formula  space group  theory  result
CsFeVSe4  I-4  DFT (r2SCAN)  density 4.33 g/cm³; energy above competing phases 29 meV/atom; cohesive energy 3.78 eV/atom
CuCrHfS4  Imma  DFT (r2SCAN)  density 5.37 g/cm³; energy above competing phases -24 meV/atom; cohesive energy 4.91 eV/atom
Ni4SiSe2  P21/m  r²SCAN+rVV10  density 6.84 g/cm³; energy above competing phases 79 meV/atom; cohesive energy 4.63 eV/atom; states at Fermi level 0.67 per eV per atom
CsSeO3  P21/m  DFT (r2SCAN)  density 3.63 g/cm³; energy above competing phases 18 meV/atom; cohesive energy 3.63 eV/atom
MgFe4Al8  I4/mmm  DFT (r2SCAN)  density 4.13 g/cm³; cohesive energy 4.00 eV/atom; states at Fermi level 0.425 per eV per atom
CoH2F4(HF2)  P-1  r²SCAN+U  density 2.38 g/cm³
CsGaSiS4  I222  DFT (PBE)  density 2.60 g/cm³; energy above competing phases -56 meV/atom; cohesive energy 3.84 eV/atom
BaMg2P2  P-3m1  DFT (PBE)  density 3.26 g/cm³; energy above competing phases -163 meV/atom; cohesive energy 3.34 eV/atom